Simulation summary

With DFT-r2SCAN, we obtain for a tin atom occupying an arsenic lattice site (Sn(As)) in NaScAs2O7 (C2) (25% Sn) a theoretical largest energy gap near the Fermi level of 3.090 eV and a theoretical E_LUMO − E_HOMO of 0.800 eV.
With DFT-PBEsol, we obtain for Bi substituting for Mn in MnAl (P4/mmm) (6.25% Bi) a cell parameter a of 2.724 angstrom, a c lattice constant of 3.597 angstrom, an average nearest-neighbor distance at the 12-coordinate dopant site of 2.786 angstrom and a per-atom volume change ΔV/V0 of 4.789 %.
Calculations on an aluminum atom occupying a cadmium lattice site (Al(Cd)) (site 4 of 4) in MgCd2S3 (P3m1) (1 in 12) with DFT-r2SCAN yield a cell parameter a of 4.112 angstrom, a c lattice constant of 19.96 angstrom, an average nearest-neighbor distance at the 4-coordinate dopant site of 2.285 angstrom and a per-atom volume change ΔV/V0 of -0.594 %.
Calculations on a tantalum atom occupying a magnesium lattice site (Ta(Mg)) in spinel Mg2VO4 (1 in 8) with DFT-PBEsol yield a density of states N(E) averaged over approximately EF ± 0.4 eV of 0.354 states/eV per atom, a degree of spin polarisation around EF of 96.33 %, a total spin magnetic moment of the cell of 7 μB and a highest spin moment of any atom of 1.364 μB.
Calculations on K2Cd2SSe2 (C2/m) with DFT-r2SCAN (remark: doubtful) yield a hole conductivity effective mass (directional harmonic mean) of 0.746 mₑ.
With DFT-PBEsol, we obtain for a neutral Nb-on-Rh antisite (next to 12 Rh) in NbRh7 (Fm-3m) (32-atom cell) a density of states N(E) averaged over approximately EF ± 0.4 eV of 1.005 states/eV per atom.
With DFT-PBEsol, we obtain for a germanium atom occupying a gallium lattice site (Ge(Ga)) (site 3 of 4) in Ga4AlN2P3 (R3m) (1 in 12) (remark: doubtful: it relaxed to a cell whose proportions differ from the given one's by over 8%) a density of states N(E) averaged over approximately EF ± 0.4 eV of 0.096 states/eV per atom.
With SOGGA11, we obtain for N substituting for O (site 2 of 2) in TiSn2O6 (P42/mnm) (1 in 24) a total spin magnetic moment of the cell of 0.999 μB and a highest spin moment of any atom of 0.589 μB.
With DFT-HSE06, we obtain for the (010) facet of BaIrO5 (P-1) (11.6 Å film) (remark: doubtful: it includes the strain energy of another functional's geometry) a surface energy γ of 0.30 J/m².
Calculations on a neutral palladium vacancy defect (Va(Pd)) in VPdNi6 (P4/mmm) (32-atom cell) with PBEsol+DMFT yield a largest local d moment surviving at long times in the paramagnet of 0.239 μB and a largest equal-time local magnetic moment of any d shell of 1.940 μB.
With HISS+SOC, we obtain for the (100) facet of PbB2Se4 (I422) (14.8 Å film) an ionisation energy of 6.34 eV.
Calculations on the (11-20) facet of CaHgI2 (R-3m) (6.6 Å film) with DFT-r2SCAN yield an ionisation energy of 5.78 eV.
Calculations on a hydrogen atom occupying an oxygen lattice site (H(O)) (site 1 of 2) in Rh2O3(II)-type Al2O3 (1 in 24) with DFT-HSE06 yield a cell parameter a of 6.990 angstrom, a b of 4.848 angstrom, a c lattice constant of 4.917 angstrom and a per-atom volume change ΔV/V0 of 0.726 %.
With HSE06+D3(BJ), we obtain for a two-dimensional (2D) nanosheet of TaWReS6 (Cm) (2 layers) a theoretical Eg (direct) of 1.820 eV.
With r2SCAN+rVV10, we obtain for a gallium atom occupying a cobalt lattice site (Ga(Co)) in Co2CuAl2 (R-3m) (1 in 14) a density of states N(E) averaged over approximately EF ± 0.4 eV of 0.564 states/eV per atom, a degree of spin polarisation around EF of -41.29 % and a highest spin moment of any atom of 1.634 μB.
Calculations on a (110) surface slab of SrLa2 (about 8 Å thick) with DFT-PBEsol yield a cell parameter a of 5.283 angstrom, a b of 16.71 angstrom, an average nearest-neighbor distance of 3.525 angstrom and a thickness excluding van der Waals radii of 6.057 angstrom.
Calculations on the (010) facet of MgRhSi2 (Cmcm) (4.5 Å film) with r2SCAN+D3(BJ)-ATM yield a density of states N(E) averaged over approximately EF ± 0.2 eV of 0.743 states/eV per atom.
Calculations on Zr6B3N2 (C2/m) with DFT-r2SCAN yield a cell parameter a of 5.872 angstrom, a b of 10.15 angstrom, a c lattice constant of 5.816 angstrom, a ρ of 6.184 g cm⁻³, an average nearest-neighbor distance of 2.326 angstrom and a β angle of the conventional unit cell of 109.6 deg.
With DFT-PBEsol, we obtain for a neutral arsenic vacancy defect (Vac(As)) (site 2 of 6) in InGaAl4As6 (Cm) (36-atom cell, from the pure elements) (remark: doubtful) a ΔEf of 3.24 eV.
Calculations on Nb substituting for Zr (site 3 of 3) in Zr5Ti3N8 (P4/mmm) (20% Nb) with DFT-HSE06 yield a density of states N(E) averaged over approximately EF ± 0.4 eV of 0.311 states/eV per atom.
Calculations on the (110) surface of LaNiBi (F-43m) (9.4 Å film) with HSEsol (remark: doubtful: it includes the strain energy of another functional's geometry) yield a surface energy γ of 1.03 J/m².
Calculations on the (100) facet of Pb3O4 (Pbam) (13.6 Å film) with DFT-HSE06 yield a surface energy γ of 0.23 J/m².
Calculations on As substituting for S in Be2SSe (I-42d) (1 in 8) with DD-RSH-CAM yield a theoretical E_LUMO − E_HOMO of 0.000 eV.
With r2SCAN+rVV10, we obtain for a neutral carbon vacancy defect (Vac(C)) (next to 1 Fe) in Y2FeC2 (C2/m) (30-atom cell) a density of states N(E) averaged over approximately EF ± 0.4 eV of 0.503 states/eV per atom, a degree of spin polarisation around EF of -25.97 %, a total spin magnetic moment of the cell of 8.928 μB and a highest spin moment of any atom of 2.252 μB.